Crystal	System	Functional	Remark	Unrelaxed removal energy of neutral HfCl (all atoms fixed) [eV]
amorphous HfO2 with 6.7 OH per nm², then with OH replaced by Cl at 3.3 per nm²	recoil ejection of HfCl from the surface, outward-normal kick to the whole HfCl group incl. shared ligands, 5 Hf-O, 1 Hf-Cl and 1 Cl-Hf bonds to the surface, Hf 3.39 Å below the highest atom, 1.19 nm² cell, 0 K	r2SCAN+rVV10 on r2SCAN geometries	not checked against measurements; a learned potential made the glass	21.45